Q: What does r²SCAN give for Na4TiO(PO4)2 in Aem2?
A: The formation enthalpy is -2.60 eV per atom.

Q: What does HSE06 give for LiMoO3F in C2/m?
A: The formation enthalpy is -2.27 eV per atom.